Simulation summary

Q: What does r²SCAN+U give for CaCrF₆ in R3̄?
A: The bulk modulus B is 12 GPa.

Q: What does DFT-r2SCAN give for Li₄Ag₄Cd₃ in Immm?
A: The bulk modulus B is 54 GPa.

Task: estimate the DFT-r2SCAN result for Nb₄MoMn in P4/mmm.
Answer: bulk modulus B 205 GPa

Task: estimate the DFT-r2SCAN result for Ce₄MgN₅ in I4/m.
Answer: bulk modulus B 110 GPa